Calculated properties

crystal & symmetry & system & functional & remark & result \\
\hline
reaction MoH(Cp)* → MoH* + (Cp)* on Mo/Si-terminated tetragonal MoSi2(110) & - & - & harmonic transition-state theory on optB88-vdW//rev-vdW-DF2 & the same calculation in rev-vdW-DF2 missed its lab check on barriers; the saddle has no imaginary mode on a rigid slab & log₁₀ of the forward rate constant k$_f$ (s⁻¹) at 200 °C -14.0; log₁₀ of the forward rate constant k$_f$ (s⁻¹) at 300 °C -9.1; log₁₀ of the forward rate constant k$_f$ (s⁻¹) at 400 °C -5.7; 300 °C reverse rate constant per site at unit coverages, log10(k/s⁻¹) 10.8 \\
rhombohedral LaAlO$_3$ & - & point defect H$_{\mathrm{i}}$, total spin moment of 1 μB in the 0 charge state and 0 μB in the -1 charge state & DD-r2SCAN & one charge is never the lowest (negative U) & offset ΔQ of the potential energy curve minima for charge states 0 and -1 2.37 amu^½ Å; ΔR$_{max}$ between charge states 0 and -1 0.72 Å \\
(101)-oriented α-cristobalite SiO$_2$ with a single-silanol surface concentration of 4.9 × 10¹⁴ cm⁻² & - & O atom (in C3H9O2Si; bonded to C and Si; accepting an H bond from O; one of 2 alike) of the adsorbed product of the step O-H* + SiMe(OMe)3 → O-SiMe(OMe)2* + MeOH, coverage = 0.61/nm2 & r2SCAN+rVV10 & the product may have lower forms & length of the O–C bond 1.43 Å; length of the O–Si bond 1.64 Å; H···A distance as acceptor A in O–H···A 1.85 Å; perpendicular height above the outermost heavy atom of the adsorbate-free substrate 1.4 Å \\
F-terminated Si(100)-(2×1) (one F per dimer atom) & - & surface F atom (bonded to Si, and to Al of the adsorbate; 0.1 Å above the adsorbate-free surface's top heavy atom) beside intact adsorbed AlMe3, coverage = 0.85/nm2 & r2SCAN ΔSCF on r2SCAN+rVV10 geometries & its lab check passed, but had no case like this; at best metastable, as a reacted form is lower & binding energy E$_b$ of the fluorine 1s level with respect to the vacuum level of the surface without adsorbates (calibrated to one measured line) 692.57 eV \\
elementary step Al(C$_2$H$_5$)F$_2$* → AlF$_2$* + C$_2$H$_5$* on RuAl(110) with mixed Al/Ru termination & - & - & rev-vdW-DF2 & this method missed its lab check & barrier height from the adsorbed reactant to the transition state 0.05 eV; E$_a$,app (from the gas-phase reactant) -1.79 eV \\
ligand redistribution RhF$_6$(g) + BCl$_3$(g) → RhClF$_5$(g) + BCl$_2$F(g) & - & - & PW6B95-D3(BJ)//ωB97X-D3(BJ) & not checked against measurements & enthalpy of activation at 298 K relative to the separated reactants on the quartet path -69.0 kJ mol⁻¹ \\
PtAl$_2$ & Fm$\bar{3}$m & fluorite structure, (110)[1$\bar{1}$0] shear, other stress components relaxed & r²SCAN & - & true stress in shear at 1.4% strain 0.51 GPa; true stress in shear at 3.5% strain 1.25 GPa; true stress in shear at 7% strain 2.52 GPa; true stress in shear at 10.5% strain 3.87 GPa \\
thermal ALD of TiSi$_2$ on Si/Ti-terminated C54-TiSi$_2$(131) (axes a < b < c) from Ti(N(CH$_3$)$_2$)4, then SiH$_3$N(CH$_3$)$_2$ & - & doses: 10 Pa for 2 s then 100 Pa for 10 s, with 5 s purges & a mean-field microkinetic model on optB88-vdW//rev-vdW-DF2 (worse than guessing on published processes) & this model missed its lab check; the model has no sink for the precursor's carbon, so any that stays limits growth; saturation is unsure, as dense layers rebuild the surface; no growth of TiSi2, with solid C favoured; that may be false, as this functional puts deposition too far uphill & net Si atom uptake per ALD cycle at 200 °C 0.00 atoms/nm²; net Ti atom uptake per ALD cycle at 200 °C 0.00 atoms/nm²; net Si atom uptake per ALD cycle at 300 °C 0.00 atoms/nm²; net Ti atom uptake per ALD cycle at 300 °C 0.00 atoms/nm²; net Si atom uptake per ALD cycle at 400 °C 0.00 atoms/nm²; net Ti atom uptake per ALD cycle at 400 °C 0.00 atoms/nm² \\
Si$_3$N$_4$ with an overlayer of SiO$_2$ & - & O atom (bonded to 2 Si at 1.64 to 1.65 Å with an angle of 115°; 4.7 Å from the defect's centre; 1.4 Å into the amorphous SiO2 from the interface) at an O vacancy (charge 0; 5.2 Å into the amorphous SiO2 from the interface) in a stack & PBEsol ΔSCF on HSE06 geometries & atoms' shifts narrowly missed their lab check; one small model of the interface & O 1s chemical shift from the average binding energy in the bulk-like region of the amorphous SiO$_2$ in the absence of the defect -0.28 eV; O 1s core-level shift in the initial-state approximation, relative to the average for atoms inside the amorphous SiO$_2$ in the absence of the defect 0.23 eV; core-hole screening part of the oxygen 1s XPS peak shift from the mean position inside the defect-free amorphous SiO$_2$ layer -0.51 eV \\
O3 adsorbed on bare GaSb(110) & - & coverage 0.63 per nm², reacted: split into 3 × O (on Ga and Sb), 2 O-O bonds opened & HSE06-D3//r2SCAN+rVV10 & the same calculation in r2SCAN+rVV10 missed its lab check; other products may be lower & reactive adsorption energy E$_{ads}$ vs. gas-phase adsorbate (more negative = stronger binding) -7.52 eV \\
Al diffusion along the Σ17 (530)[001] symmetric tilt grain boundary in bcc Mo & - & - & PBEsol & the same calculation in r2SCAN missed its lab check & E$_m$ of the substitutional Al–Mo vacancy pair along [001] 1.40 eV; E$_m$ of the substitutional Al–Mo vacancy pair along [3$\bar{5}$0] 1.60 eV; Al interstitial/interstitialcy migration energy, [001] direction 1.32 eV \\
an O vacancy with added H near the interface of amorphous ZrO2 on amorphous Al2O3 & - & 5.2 Å into the amorphous Al2O3 from interface 1 & r²SCAN & one site in one model; includes a wider rearrangement of the stack; not checked against measurements & E$_{bind}$ of H (isolated-atom reference, positive = stable against loss of the atom), same charge +1 with and without the atom 4.27 eV; detachment energy of hydrogen as a free atom when the Fermi level lies at midgap of amorphous ZrO$_2$ 4.02 eV \\
m-HfO$_2$ & - & W$_{\mathrm{Hf}}$-Mg$_{\mathrm{Hf}}$ complex, charge -2, spin 1, about C1 symmetry, nucleus: W with 7 O at 1.96 to 2.22 Å, part of the defect and with the most spin & PBEsol on HSE06 geometries & transition-metal guests' couplings missed their lab check; the orbital term is left out, and may be large; the isotropic part lacks core polarization & axial part b of the tungsten-183 hyperfine interaction (A∥ = a$_{iso}$ + 2b) 10.2 MHz \\
ordered Hf$_{0.5}$Zr$_{0.5}$O$_2$ & P$\bar{1}$ & point defect Cd$_{\mathrm{Zr}}$, ordered phase of the alloy & r²SCAN & this charge state isn't settled & closest cadmium–oxygen distance, charge state +1 2.16 Å; off-center distance of the Cd dopant, charge state +1 0.23 Å \\
W(110)-(2×1) with 0.5 ML of O in threefold hollow sites & - & surface W atom (bonded to O and 10 W, and to N of the adsorbate; 1.1 Å below the adsorbate-free surface's top heavy atom; one of 2 alike) beside the adsorbed product of the step N2H4 → NHNH2* + H* (N2H4 dissociates at a bond to H), coverage = 0.88/nm2 & r2SCAN+rVV10 & the product may have lower forms & length of the W–O bond 2.13 Å; length of the shortest tungsten–tungsten bond 2.63 Å; d$_{max}$(W–W) 3.26 Å; W–N bond length to the adsorbate 2.28 Å \\
amorphous In-Zn oxide (In:Zn = 1:5) & - & In atom (with a share of the trapped electrons; neighbours O at 2.13, 2.17 and 2.35 Å; nearest metal Zn at 2.64 Å; 2.64 Å from the defect) at interstitial H (charge -1; as a hydroxyl; nearest metals Zn at 2.2 Å, Zn at 2.3 Å, Zn at 2.4 Å, Zn at 2.4 Å and Zn at 2.5 Å) & r²SCAN & not checked against measurements; a learned potential made the glass; metals trap two of the electrons, and in HSE06 such forms are almost never as stable as charge +1; includes a lasting rearrangement of the glass; without the cell's charged background, about 0.2 eV higher per unit of positive charge; with the core hole its sign may differ & In 1s binding energy shift in the initial-state approximation, relative to the In mean in the pristine film 0.59 eV; change in the atom's initial-state In 1s binding energy on introducing the defect 0.38 eV \\
amorphous Ga-Zn oxide (Ga:Zn = 1:2) & - & Zn atom (bonded to 4 O; 3.28 Å from the defect) at an O vacancy holding one H (charge +1; as H on metal; the missing O was bonded to 1 Ga and 2 Zn; nearest metals Ga at 1.7 Å, Zn at 1.9 Å, Zn at 3.3 Å, Zn at 3.3 Å and Ga at 3.3 Å) & LAK on r2SCAN geometries & such values missed their lab check; a learned potential made the glass & ⁶⁷Zn NQCC (C_Q) 17.9 MHz \\
uncoated TiC(100) substrate & - & ordered monolayer of the amine C12H27N (R-NH2 → RNH2*, R = dodecyl), 5.36 × 10¹⁴ molecules/cm², 1 per cell & r2SCAN+rVV10 on rev-vdW-DF2 geometries & this kind of calculation missed its lab check; such changes were mostly too negative & work function difference (coated minus uncoated) -2.63 eV \\
monoclinic ZrO$_2$ & P2$_1$/c & point defect Pt$_{\mathrm{Zr}}$, charge +2, spin 1, about C1 symmetry, nucleus: O with 1 Pt at 1.95 Å and 3 Zr at 2.27 to 2.65 Å, 3.02 Å from the atom with the most spin & HSE06 & a lower, rearranged state exists & ¹⁷O principal hyperfine coupling constant (smallest in magnitude) 9.42 MHz; oxygen-17 hyperfine interaction tensor eigenvalue with the middle absolute value 9.87 MHz; largest-magnitude principal value of the ¹⁷O hyperfine tensor -55.9 MHz; core-polarisation term of the isotropic ¹⁷O HFCC 19.0 MHz \\
rutile SnO$_2$ & P4$_2$/mnm & point defect Au$_{\mathrm{Sn}}$, charge 0, spin 1/2, about C2h symmetry, nucleus: Sn with 6 O at 2.05 to 2.09 Å, 3.71 Å from the atom with the most spin, mean of 4 alike & DD-PBE0 on HSE06 geometries & - & spin-up minus spin-down electron count in the atom's Voronoi cell 0.001 electrons \\
dicobalt hexacarbonyl tert-butylacetylene adsorbed on chlorinated rutile TiO2(110), with 2.6 terminal Cl and 2.6 bridging Cl per nm² & - & non-dissociative adsorption, θ = 0.44 nm⁻² & r2SCAN+rVV10 & - & d$_{min}$(O_ads-Ti_surf) 2.29 Å; maximum adsorption-induced Co–C bond length change -0.035 Å; maximum adsorption-induced C–O bond length change 0.015 Å; largest change in d(Co–Co) from the free to the adsorbed molecule -0.014 Å \\
TaC & Fm$\bar{3}$m & unsupported nanowire of diameter 1.27 nm with its axis along [110], made, wire stoichiometry Ta$_{18}$C$_{18}$, 36 atoms in the 1D unit cell, temperature 300 K, axial current flow & r²SCAN & not checked against measurements; magnetic here, unlike the bulk, perhaps spuriously; functionals differ widely on its moments; its moments gain little, and may vanish with more k-points & ballistic conductance 6.02 G₀; area-normalized ballistic conductance 0.367 ×10¹⁵ S/m²; bulk-normalized ballistic conductance per area 0.342; fraction of bulk conductivity at the same constant scattering time 0.147; G↑/(G↑ + G↓) in the ballistic limit (↑ = majority spin) 57 % \\
β-Si$_3$N$_4$(0001) (NH$_2$: 6.0 nm⁻², NH: 6.0 nm⁻²) & - & gain peak (mostly the symmetric N-H stretch of weakly hydrogen-bonded NH2 bonded to Si) in the infrared difference spectrum (after less before, reacting groups only, field normal to the surface, 20 cm-1 line width) of the step N-H* + SiMe3Cl → N-SiMe3* + HCl, 1.5 nm² supercell & r2SCAN+rVV10 & such values missed their lab check in r2SCAN+rVV10; the product may have lower forms & harmonic normal-mode frequency 3515 cm^-1 \\
bare (111)-oriented iridium surface & - & C atom (in C11H10Co2O5; bonded to O and Co; one of 3 alike) of the adsorbed product of the step CCTBA → CO* + C11H10Co2O5* (CCTBA dissociates at its Co-C bond), coverage = 0.98/nm2 & r2SCAN on r2SCAN+rVV10 geometries & the product may have lower forms; a charge-transfer final state, so the main line may lie higher & Bader atomic charge q(C) in the core-hole final state, hole charge counted 0.40 e; Bader electrons gained by the adsorbate upon core-hole creation (overestimates the charge transfer) 0.89 \\